First-principles data

When a slab model of the orthorhombic Pca21 HfO₂ (111) surface (free-standing, 5 cation layers) (polar axis c, with 1 × (F⁻ added on the positive face and H⁺ added on the negative face) per 45 Å² cell) is calculated with one-shot HSE06 on r2SCAN+rVV10 orbitals and geometries (remark: not checked against measurements), the surface formation energy (mean of both faces, relative to the crystal and free HF at 0 K) is 0.87 J m⁻², the relative energy (references: bulk monoclinic P21/c and free HF, 0 K) is 315.9 meV per cation, the energy of the parent bulk crystal relative to the bulk monoclinic (P21/c) phase is 71.9 meV per cation and the adsorption energy ΔE_ads of HF on the bare slab, normalized per pair of surface charges added (negative if stabilizing) is -2.726 eV.

When an unsupported (001) nanosheet comprising 6 cationic layers of m-Hf₀.₅Zr₀.₅O₂ (P21/c) (Hf and Zr in alternate planes, with 2 HF taken up on each face per 27 Å² cell) is calculated with HSE06 on r2SCAN+rVV10 geometries (remark: not checked against measurements), the surface formation energy (mean of both faces, relative to the crystal and free HF at 0 K) is -0.67 J m⁻², the relative energy (references: bulk monoclinic P21/c and free HF, 0 K) is -186.5 meV per cation, the energy of the parent bulk crystal relative to the bulk monoclinic (P21/c) phase is 0.1 meV per cation and the binding energy per adsorbed HF relative to the pristine film (negative for favorable binding) is -1.839 eV.

We ran one-shot HSE06 on r2SCAN+rVV10 orbitals and geometries on a free-standing (111) film of 5 cation layers cut from monoclinic (P21/c) ZrO2 (with 6 H2O taken up on each face per 49 Å² cell) (remark: the same calculation in r2SCAN+rVV10 missed its lab check) and found that its surface formation energy (mean of both faces, relative to the crystal and free H2O at 0 K) is -0.44 J m⁻² and its binding energy per adsorbed H₂O relative to the pristine film (negative for favorable binding) is -0.866 eV.

When a free-standing (110) film of 3 cation layers cut from zinc blende (F-43m) AlN (indexed on a 4.4 × 4.4 × 4.4 Å cell, bare) is calculated with r2SCAN+rVV10 (remark: not checked against measurements), the surface formation energy (mean of both faces) is 2.82 J m⁻², the excess energy over wurtzite bulk (P63mc) is 1626.2 meV per cation, the energy of the crystal that it was cut from relative to the bulk wurtzite (P63mc) phase is 47.6 meV per cation and the abs(E_vac(top face) − E_vac(bottom face)) is 0.00 eV.

We ran r2SCAN on r2SCAN+rVV10 geometries on a free-standing α-Al₂O₃(112̄0) thin film (corundum, R3̄c, 6 cation layers) (indexed on a 4.8 × 4.8 × 13.0 Å cell, bare) (remark: not checked against measurements) and found that its surface formation energy (mean of both faces) is 2.29 J m⁻², its energy relative to the bulk α (corundum, R-3c) phase is 423.4 meV per cation and its abs(E_vac(top face) − E_vac(bottom face)) is 0.00 eV.

When a free-standing (2̄01) nanosheet of β-Ga₂O₃ (C2/m) containing 6 layers of cations (indexed on a 12.2 × 3.0 × 5.8 Å cell, 2×1 cell, with 1 × (3 O replaced by 2 N) on each face per 45 Å² cell) is calculated with r2SCAN on r2SCAN+rVV10 geometries (remark: not checked against measurements), the surface formation energy (mean of both faces, relative to the crystal and free NH3 and H2O at 0 K) is 2.44 J m⁻², the energy relative to the bulk β (C2/m) phase and free NH3 and H2O at 0 K is 568.7 meV per cation, the formation energy from the clean slab per 2 N substituted for 3 O (NH₃ consumed, H₂O released, negative if exothermic) is 3.802 eV and the abs(E_vac(top face) − E_vac(bottom face)) is 0.00 eV.

We ran RPBE//rev-vdW-DF2 on intermetallic VAl₃(101) surface (I4/mmm) (outer planes as cut: Al/V/Al/Al at depths of 0.0/0.9/1.7/2.6 Å, axes: 3.8 × 3.8 × 8.3 Å) (remark: not checked against measurements) and found that its surface formation energy (at mid-range chemical potentials) is 2.06 J m⁻².

We ran RPBE//rev-vdW-DF2 on the (110) facet of hafnium silicide (HfSi) (Pnma) (outer planes as cut: Hf/Hf/Si/Si at depths of 0.0/0.5/0.9/1.2 Å, axes: 6.9 × 3.8 × 5.2 Å) (remark: not checked against measurements) and found that its surface formation energy (at mid-range chemical potentials) is 2.12 J m⁻².

We ran LDA on r2SCAN+rVV10 geometries on free-standing wz-GaN(101̄0) (bulk space group P6_3mc, thickness of 6 cation layers) (2×1 cell, with 2 HF taken up on each face per 33 Å² cell) (remark: not checked against measurements) and found that its surface formation energy (mean of both faces, relative to the crystal and free HF at 0 K) is -0.82 J m⁻², its formation energy from bulk wurtzite (P63mc) and free HF molecules at 0 K is -141.1 meV per cation and its binding energy per adsorbed HF relative to the pristine film (negative for favorable binding) is -2.822 eV.

We ran r2SCAN+rVV10//rev-vdW-DF2 on intermetallic PdAl(110) surface (P2₁3) (outer planes as cut: Pd/Pd/AlPd/Al at depths of 0.0/0.3/1.0/1.7 Å) (remark: not checked against measurements) and found that its surface formation energy (at mid-range chemical potentials) is 2.34 J m⁻².

We ran r2SCAN+rVV10//rev-vdW-DF2 on the (101̄3) facet of vanadium silicide (VSi₂) (P6₂22) (outer planes as cut: Si/V2/Si/Si2 at depths of 0.0/0.3/0.7/1.0 Å) (remark: not checked against measurements) and found that its surface formation energy (at mid-range chemical potentials) is 3.06 J m⁻².

We ran GGA-PBEsol on the (375) facet of titanium nitride (TiN) (Fm3̄m) (unreconstructed, vicinal to N-ended (111), second lowest-energy edge termination in PBEsol at midway chemical potentials, whose least coordinated atom is N with 2 neighbours, stoichiometric) (remark: not checked against measurements; may include a rearrangement that the flat terrace's cell can't make) and found that its surface formation energy (chemical potentials midway between the pure elements' limits) is 4.04 J m⁻².

We ran RPBE//rev-vdW-DF2 on the (011) facet of iridium silicide (IrSi) (Pnma) (outer planes as cut: Si2/Si2/Ir2/Ir2 at depths of 0.0/1.1/1.9/2.1 Å, axes: 5.6 × 3.3 × 6.3 Å) (remark: not checked against measurements) and found that its surface formation energy (at mid-range chemical potentials) is 2.05 J m⁻².

We ran PBEsol on r2SCAN+rVV10 geometries on a free-standing (110) film of 14 cation layers cut from zinc blende (F-43m) ZnO (indexed on a 4.5 × 4.5 × 4.5 Å cell, bare) (remark: not checked against measurements) and found that its surface formation energy (mean of both faces) is 1.03 J m⁻², its excess energy over wurtzite bulk (P63mc) is 148.6 meV per cation, its energy of the crystal that it was cut from relative to the bulk wurtzite (P63mc) phase is 13.9 meV per cation and its abs(E_vac(top face) − E_vac(bottom face)) is 0.00 eV.

When the (103) surface of MoSi2 (I4/mmm) (axes: 3.2 × 3.2 × 7.9 Å) is calculated with RPBE//rev-vdW-DF2 (remark: not checked against measurements), the surface formation energy is 2.09 J m⁻².

When the (100) facet of rhodium silicide (RhSi) (Pnma) (outer planes as cut: Si/Rh2/Si/Si at depths of 0.0/1.0/2.1/2.8 Å, axes: 5.6 × 3.1 × 6.4 Å) is calculated with optB88-vdW//rev-vdW-DF2 (remark: not checked against measurements), the surface formation energy is 2.50 J m⁻².